Simulation summary

Within r2SCAN meta-GGA, ScAu2Al4 in Pnma is found to have an electrons per atom (filled shells, Sc 3d) of 2.0, a band centre from the Fermi level (filled shells, Sc 3d) of -1.96 eV, an electrons per atom (filled shells, Au 5d) of 9.5, a band centre from the Fermi level (filled shells, Au 5d) of -6.34 eV, an electrons per atom (filled shells, Al 3p) of 2.3 and a band centre from the Fermi level (filled shells, Al 3p) of -3.85 eV.
Sc$_{3}$OsC$_{4}$ in C2/m was studied in r2SCAN meta-GGA, where its electrons per atom (filled shells, Sc 3d) equals 1.8, its band centre from the Fermi level (filled shells, Sc 3d) equals -3.27 eV, its electrons per atom (filled shells, Os 5d) equals 6.8, its band centre from the Fermi level (filled shells, Os 5d) equals -3.24 eV, its electrons per atom (filled shells, C 2p) equals 3.3 and its band centre from the Fermi level (filled shells, C 2p) equals -4.78 eV.
Within r2SCAN meta-GGA, Ti$_{2}$NbZn$_{6}$ in P6/mmm is found to have an electrons per atom (filled shells, Ti 3d) of 3.2, a band centre from the Fermi level (filled shells, Ti 3d) of -1.44 eV, an electrons per atom (filled shells, Nb 4d) of 4.9, a band centre from the Fermi level (filled shells, Nb 4d) of -1.95 eV, an electrons per atom (filled shells, Zn 3d) of 9.9 and a band centre from the Fermi level (filled shells, Zn 3d) of -7.38 eV.
Within r2SCAN meta-GGA, YGeS in I4/mmm is found to have an electrons per atom (filled shells, Y 4d) of 1.9, an electrons per atom (filled shells, Ge 4s) of 1.4, a band centre from the Fermi level (filled shells, Ge 4s) of -8.03 eV, an electrons per atom (filled shells, Ge 4p) of 2.7, an electrons per atom (filled shells, S 3p) of 4.7 and a band centre from the Fermi level (filled shells, S 3p) of -3.47 eV.
Within r2SCAN meta-GGA, La$_{5}$Sn$_{3}$N in P6$_{3}$/mcm is found to have an electrons per atom (filled shells, Sn 5p) of 3.0, a band centre from the Fermi level (filled shells, Sn 5p) of -1.24 eV, an electrons per atom (filled shells, N 2p) of 4.0 and a band centre from the Fermi level (filled shells, N 2p) of -2.62 eV.
Cs$_{4}$LaCe$_{3}$S$_{8}$ in R-3m was studied in r2SCAN+rVV10, where its electrons per atom (filled shells, Cs 5p) equals 6.0, its band centre from the valence band top (filled shells, Cs 5p) equals -9.60 eV, its electrons per atom (filled shells, La 5d) equals 1.7, its electrons per atom (filled shells, La 4f) equals 0.2, its band centre from the valence band top (filled shells, La 4f) equals -2.48 eV and its electrons per atom (filled shells, Ce 5d) equals 1.7.
Within r2SCAN meta-GGA, MgNi$_{6}$Zn$_{5}$ in Immm is found to have an electrons per atom (filled shells, Ni 3d) of 9.1, a band centre from the Fermi level (filled shells, Ni 3d) of -1.75 eV, an electrons per atom (filled shells, Zn 3d) of 10 and a band centre from the Fermi level (filled shells, Zn 3d) of -7.39 eV.
CaTi$_{3}$O$_{7}$ in Pnma was studied in r2SCAN meta-GGA, where its electrons per atom (filled shells, Ti 3d) equals 2.0, its band centre from the valence band top (filled shells, Ti 3d) equals -2.48 eV, its electrons per atom (filled shells, O 2p) equals 4.9 and its band centre from the valence band top (filled shells, O 2p) equals -1.91 eV.
SrMgAg$_{2}$Zn$_{2}$ in P-3m1 was studied in r2SCAN meta-GGA, where its electrons per atom (filled shells, Ag 4d) equals 9.9, its band centre from the Fermi level (filled shells, Ag 4d) equals -5.18 eV, its electrons per atom (filled shells, Zn 3d) equals 10 and its band centre from the Fermi level (filled shells, Zn 3d) equals -7.46 eV.
SrSn$_{4}$Se$_{6}$ in P1 was studied in r2SCAN+rVV10, where its electrons per atom (filled shells, Sn 5s) equals 1.7, its band centre from the valence band top (filled shells, Sn 5s) equals -6.11 eV, its electrons per atom (filled shells, Sn 5p) equals 1.9, its electrons per atom (filled shells, Se 4p) equals 4.6 and its band centre from the valence band top (filled shells, Se 4p) equals -2.44 eV.
Within r2SCAN meta-GGA, CrMn3Rh12 in P4/mmm is found to have an electrons per atom (filled shells, Cr 3d) of 4.9, a band centre from the Fermi level (filled shells, Cr 3d) of -2.31 eV, an electrons per atom (filled shells, Mn 3d) of 5.5, a band centre from the Fermi level (filled shells, Mn 3d) of -2.75 eV, an electrons per atom (filled shells, Rh 4d) of 8.2 and a band centre from the Fermi level (filled shells, Rh 4d) of -2.85 eV.
Within r2SCAN meta-GGA, La$_{3}$Rh$_{2}$Cu$_{2}$Si$_{4}$ in Immm is found to have an electrons per atom (filled shells, La 5d) of 2.2, a band centre from the Fermi level (filled shells, La 5d) of -2.45 eV, an electrons per atom (filled shells, La 4f) of 0.2, a band centre from the Fermi level (filled shells, La 4f) of -2.00 eV, an electrons per atom (filled shells, Rh 4d) of 8.3 and a band centre from the Fermi level (filled shells, Rh 4d) of -3.28 eV.
Within r2SCAN+rVV10, PtTe$_{2}$ in Pnma is found to have an electrons per atom (filled shells, Pt 5d) of 8.8, a band centre from the Fermi level (filled shells, Pt 5d) of -4.21 eV, an electrons per atom (filled shells, Te 5s) of 1.9, a band centre from the Fermi level (filled shells, Te 5s) of -12.02 eV, an electrons per atom (filled shells, Te 5p) of 4.1 and a band centre from the Fermi level (filled shells, Te 5p) of -3.93 eV.
CsAuSe$_{2}$ in Cmcm was studied in r2SCAN+rVV10, where its electrons per atom (filled shells, Cs 5p) equals 6.0, its band centre from the valence band top (filled shells, Cs 5p) equals -8.13 eV, its electrons per atom (filled shells, Au 5d) equals 9.2, its band centre from the valence band top (filled shells, Au 5d) equals -4.29 eV, its electrons per atom (filled shells, Se 4p) equals 4.7 and its band centre from the valence band top (filled shells, Se 4p) equals -1.94 eV.
Sc$_{8}$SiAs$_{3}$Te$_{4}$ in R-3m was studied in r2SCAN meta-GGA, where its electrons per atom (filled shells, As 4p) equals 4.1, its band centre from the Fermi level (filled shells, As 4p) equals -3.38 eV, its electrons per atom (filled shells, Te 5s) equals 1.7, its band centre from the Fermi level (filled shells, Te 5s) equals -12.34 eV, its electrons per atom (filled shells, Te 5p) equals 4.7 and its band centre from the Fermi level (filled shells, Te 5p) equals -3.95 eV.
Within r2SCAN meta-GGA, Ag4InGa2 in Cmmm is found to have an electrons per atom (filled shells, Ga 4s) of 1.4, a band centre from the Fermi level (filled shells, Ga 4s) of -6.30 eV, an electrons per atom (filled shells, Ga 4p) of 2.3 and a band centre from the Fermi level (filled shells, Ga 4p) of -3.36 eV.
Ce$_{4}$TiO$_{4}$Se$_{4}$ in C2/m was studied in r2SCAN meta-GGA, where its electrons per atom (filled shells, Ce 5d) equals 1.3, its band centre from the Fermi level (filled shells, Ce 5d) equals -4.34 eV, its electrons per atom (filled shells, Ce 4f) equals 1.2, its band centre from the Fermi level (filled shells, Ce 4f) equals -0.59 eV, its electrons per atom (filled shells, Ti 3d) equals 2.3 and its band centre from the Fermi level (filled shells, Ti 3d) equals -3.69 eV.
Ca$_{2}$AgAu$_{3}$Al$_{4}$ in P-4m2 was studied in r2SCAN meta-GGA, where its electrons per atom (filled shells, Ag 4d) equals 9.8, its band centre from the Fermi level (filled shells, Ag 4d) equals -5.60 eV, its electrons per atom (filled shells, Au 5d) equals 9.6, its band centre from the Fermi level (filled shells, Au 5d) equals -5.52 eV, its electrons per atom (filled shells, Al 3p) equals 2.6 and its band centre from the Fermi level (filled shells, Al 3p) equals -3.04 eV.
Within r2SCAN+rVV10, Rb$_{2}$KZnBr$_{5}$ in I4/mcm is found to have an electrons per atom (filled shells, Rb 4p) of 6.0, a band centre from the valence band top (filled shells, Rb 4p) of -9.32 eV, an electrons per atom (filled shells, K 3p) of 6.0, a band centre from the valence band top (filled shells, K 3p) of -12.51 eV, an electrons per atom (filled shells, Zn 3d) of 10 and a band centre from the valence band top (filled shells, Zn 3d) of -5.74 eV.
Within r2SCAN+U+rVV10, CsFe$_{2}$SnCl$_{8}$ in C2/m is found to have an electrons per atom (filled shells, Cs 5p) of 6.0, a band centre from the Fermi level (filled shells, Cs 5p) of -7.58 eV, an electrons per atom (filled shells, Fe 3d) of 6.0, a band centre from the Fermi level (filled shells, Fe 3d) of -5.53 eV, an electrons per atom (filled shells, Sn 5s) of 2.0 and a band centre from the Fermi level (filled shells, Sn 5s) of -5.66 eV.
PaRuPH in P4/nmm was studied in r2SCAN meta-GGA, where its electrons per atom (filled shells, Pa 6d) equals 3.0, its band centre from the Fermi level (filled shells, Pa 6d) equals -3.89 eV, its electrons per atom (filled shells, Pa 5f) equals 1.7, its band centre from the Fermi level (filled shells, Pa 5f) equals -1.61 eV, its electrons per atom (filled shells, Ru 4d) equals 7.3 and its band centre from the Fermi level (filled shells, Ru 4d) equals -3.16 eV.
Within r2SCAN+rVV10, Ba$_{10}$N$_{5}$AtBr$_{4}$ in R-3m is found to have an electrons per atom (filled shells, Ba 5p) of 6.0, a band centre from the valence band top (filled shells, Ba 5p) of -12.66 eV, an electrons per atom (filled shells, N 2p) of 4.8, a band centre from the valence band top (filled shells, N 2p) of -0.51 eV, an electrons per atom (filled shells, At 6p) of 5.6 and a band centre from the valence band top (filled shells, At 6p) of -2.88 eV.
Gd2Co3Zn14 in R-3m was studied in r2SCAN meta-GGA, where its electrons per atom (filled shells, Zn 3d) equals 10 and its band centre from the Fermi level (filled shells, Zn 3d) equals -7.53 eV.
ScCrAs$_{2}$ in R-3m was studied in r2SCAN meta-GGA, where its electrons per atom (filled shells, As 4p) equals 4.0 and its band centre from the Fermi level (filled shells, As 4p) equals -3.22 eV.